DFT results

Q: What does PBEsol give for In₃AuBa [I4mm]?
A: The elastic stiffness c33 is 78.83 GPa, the elastic stiffness c44 is 27.61 GPa, the Poisson's ratio from the Hill-averaged bulk and shear moduli is 0.317, the longitudinal sound velocity vl (polycrystalline) is 3.150 km/s, the speed of sound (shear waves, polycrystal) is 1.629 km/s and the Debye temperature ΘD from the average sound velocity is 180.9 K.